Simulation summary

- monoclinic Ba3Cd2P4 in C2/m: HISS DOS within ~0.2 eV of E_F 0.242 states/eV per atom
- tetragonal Ta5Pd in P4/mmm: DFT (LDA) DOS within ~0.2 eV of E_F 0.993 states/eV per atom
- tetragonal RhCo6Pt in P4/mmm, -3% biaxial strain in the (100) plane: DFT-PBEsol DOS within ~0.2 eV of E_F 1.242 states/eV per atom, degree of spin polarisation around E_F -46.85 %, max. atomic spin moment m_s 1.748 μB, mean in-plane stress (negative in compression) -10.42 GPa
- trigonal Ge3TeSSe4 in P3m1, on the lattice of Pt3TeSSe4: DFT-r2SCAN DOS within ~0.2 eV of E_F 0.336 states/eV per atom